zirconium titanate (ZrTiO<sub>4</sub>) [P2<sub>1</sub>/m], (010) surface plane, slab thickness = 7.2 Å / DFT-PBEsol / mean distance to the nearest neighbour 1.905 Å / distance between the film's outermost nuclei 5.640 Å / shortest distance between two atoms 1.781 Å
Mn<sub>2</sub>TeSe [R-3m], neutral Se-on-Mn antisite, 28-atom host supercell / DFT-PBEsol / mean outward shift of the defect site's first shell of neighbours 0.510 Å / largest shift of a host atom 0.741 Å
BiSb<sub>3</sub>Se<sub>2</sub>Te<sub>4</sub> [Cm] / PET-OMat-S+D3(BJ) (machine-learned potential) / volume 30.4 Å³ per atom
InGaSe<sub>2</sub> [I4/mcm] / DFT-r2SCAN / energy of formation -0.59 eV per atom
TiMoS4 [P-6m2], Nb substituting for Ti, 1 in 4 / r2SCAN+D3(BJ) / lattice constant a 3.244 Å / lattice constant c 12.18 Å / mean distance from the doped site to its 6 nearest neighbours 2.433 Å / change in volume per atom 0.329 %
rock-salt TiC [Fm-3m], (001) surface, 12.9 Å film / DFT-r2SCAN / density of states within about 0.2 eV of the Fermi level 0.119 states/eV per atom
NbP [P-6m2] / DFT-PBEsol / density of states within about 0.2 eV of the Fermi level 0.289 states/eV per atom / mean Fermi velocity 3.050 10⁵ m/s
Mg4ZnO5 [Immm], (001) surface, 7.4 Å film / MACE-MPA-0 (machine-learned potential) / surface energy 2.06 J/m²